First-principles data

Calculations on an O atom (bonded to 2 Ga and 1 Zn; to 2 Ga and 2 Zn without the defect; 3.59 Å from the defect) at an O vacancy holding two H (charge 0; as two H on metals; the missing O was bonded to 2 Ga and 2 Zn; nearest metals Zn at 1.7 Å, Ga at 2.0 Å, Ga at 2.2 Å, Zn at 2.4 Å and Zn at 3.5 Å) in a-Ga-Zn-O (cation ratio Ga:Zn = 2:1) with LAK on r2SCAN geometries (remark: such values missed their lab check; a learned potential made the glass) yield a ¹⁷O QCC (C_Q) of 4.99 MHz.
With LAK on r2SCAN geometries, we obtain for an O atom (bonded to 4 Zn; 3.61 Å from the defect) at an O vacancy holding one H (charge -1; as H on metal; the missing O was bonded to 2 Ga and 1 Zn; nearest metals Ga at 1.4 Å, Ga at 1.6 Å, Zn at 1.7 Å, Zn at 3.2 Å and Zn at 3.3 Å) in a-Ga-Zn-O (cation ratio Ga:Zn = 1:5) (remark: such values missed their lab check; a learned potential made the glass; it may ionize in a larger cell; metals trap two of the electrons, and in HSE06 such forms are almost never as stable as charge +1) a ¹⁷O QCC (C_Q) of 4.24 MHz.
With r²SCAN, we obtain for an O atom (bonded to 2 In and 2 Ga at 1.93 to 2.39 Å) in amorphous In-Ga-Zn oxide (In:Ga:Zn = 2:3:1) (defect-free, quenched sample 3) (remark: such values missed their lab check; a learned potential made the glass) a ¹⁷O QCC (C_Q) of 2.19 MHz and a ηQ of 0.58.
With HSE06 on r2SCAN geometries, we obtain for an O atom (bonded to 4 Zn at 1.89 to 2.06 Å) in amorphous oxide with a metal composition of In:Ga:Zn = 1:1:4 (defect-free, melt-quenched sample 5) (remark: such values missed their lab check; a learned potential made the glass) a ¹⁷O QCC (C_Q) of 1.13 MHz.
Calculations on an O atom (bonded to 2 In and 1 Ga at 1.91 to 2.16 Å) in amorphous oxide with a metal composition of In:Ga:Zn = 1:4:1 (defect-free, melt-quenched sample 3) with r²SCAN (remark: such values missed their lab check; a learned potential made the glass) yield a ¹⁷O QCC (C_Q) of 4.69 MHz and a ηQ of 0.45.
Calculations on an O atom (bonded to 1 In, 1 Ga and 1 Zn; 2.69 Å from the defect) at interstitial H (charge -1; as H on metal; nearest metals In at 1.8 Å, In at 2.2 Å, Zn at 2.4 Å, Ga at 3.1 Å and Ga at 3.3 Å) in amorphous InGaZnO4 with HSE06 on r2SCAN geometries (remark: such values missed their lab check; a learned potential made the glass; usually not the lowest form at this charge; includes a lasting rearrangement of the glass) yield a ¹⁷O QCC (C_Q) of 6.05 MHz.
Calculations on an O atom (bonded to 4 In; 3.51 Å from the defect) at interstitial H (charge -1; as a hydroxyl; nearest metals In at 2.3 Å, In at 2.6 Å, In at 2.7 Å, In at 2.9 Å and In at 3.0 Å) in amorphous In2O3 with HSE06 on r2SCAN geometries (remark: such values missed their lab check; a learned potential made the glass; metals trap two of the electrons, and in HSE06 such forms are almost never as stable as charge +1; includes a lasting rearrangement of the glass; the sign means little, as η is near 1) yield a ¹⁷O QCC (C_Q) of 1.44 MHz.
Calculations on an O atom (bonded to 1 In, 1 Ga and 1 Zn at 1.82 to 2.23 Å) in amorphous oxide with a metal composition of In:Ga:Zn = 3:2:1 (defect-free, melt-quenched sample 7) with r²SCAN (remark: such values missed their lab check; a learned potential made the glass) yield a ¹⁷O QCC (C_Q) of -3.58 MHz and a ηQ of 0.59.